Simulation summary

When the gas-phase dissociation tBu-dad⁺ → (CH3)2CNCHCHNC(CH3)3 + CH3⁺ (parent molecule: 1,4-di-tert-butyl-1,4-diazabutadiene) is calculated with ωB97M-V//ωB97X-D3(BJ) (remark: not checked against measurements; the ion is at best metastable), the dissociation energy at 0 K is 4.25 eV. We ran r2SCAN+rVV10 on AlN(10-10), with one NH2 on each top Al and one H on each top N (lateral cell area of 0.93 nm²) and found that its highest occupied level of the slab's upper half (relative to vacuum) is -5.29 eV and its lowest unoccupied level of the slab's upper half (relative to vacuum) is -1.14 eV.